DFT results

[PBEsol] Th2Sn3Bi3 [R-3m] (remark: doubtful): density of states within about 0.2 eV of the Fermi level = 0.673 states/eV per atom
[r2SCAN] B2 MgAg [Pm-3m]: density of states within about 0.2 eV of the Fermi level = 0.276 states/eV per atom, mean Fermi velocity = 13.34 10⁵ m/s
[PBEsol] GaCuSTe [No. 6]: density of states within about 0.2 eV of the Fermi level = 0.688 states/eV per atom
[PBEsol] TaMoTe4 [No. 187]: density of states within about 0.2 eV of the Fermi level = 0.544 states/eV per atom